Simulation summary

crystal	symmetry	method	result
monoclinic CaSr3N2Br2	#6	PBEsol	ρ_calc 4.447 g/cm³; ⟨dNN⟩ 2.683 Å; lattice parameter a 6.645 Å; b-axis length 3.837 Å; unit-cell edge length c 7.523 Å; β (conventional cell) 107.2 deg
orthorhombic zinc gallium germanide Zn4GaGe	#47	r2SCAN	ρ_calc 7.056 g/cm³; ⟨dNN⟩ 2.597 Å; lattice parameter a 3.060 Å; b-axis length 3.964 Å; unit-cell edge length c 7.835 Å; ⟨d⟩ from the Ge site to its 12 NNs 2.834 Å